First-principles data

At the r²SCAN on HSE06 geometries level, Mn on Ga's site next to Sn on Ga's site in wurtzite GaN (space group P63mc) (charge 0, spin 5/2, about C1 symmetry, nucleus: Ga with 4 N at 1.91 to 1.96 Å, 3.19 Å from the atom with the most spin) shows a ⁶⁹Ga nuclear quadrupole coupling eQV_zz/h of -8.76 MHz and an integrated spin magnetization in the atom's Voronoi volume of 0.008 electrons. At the DD-PBE0 on HSE06 geometries level, a Be–Ca defect pair (Be_Ga–Ca_Ga) in β-Ga₂O₃ (space group C2/m) (charge -1, spin 1/2, on the Ga site with 4 O at a mean 1.84 Å and the Ga site with 6 O at a mean 2.00 Å, about C1 symmetry, nucleus: Ga with 6 O at 1.92 to 2.06 Å, 2.06 Å from the atom with the most spin) shows a ⁶⁹Ga nuclear quadrupole coupling eQV_zz/h of 17.8 MHz and an integrated spin magnetization in the atom's Voronoi volume of -0.005 electrons.